Calculated properties

TaMnCoAl in F4̄3m, (110) in-plane biaxial strain of +2.4%; WC; calculated VBM–CBM gap: 0.00 eV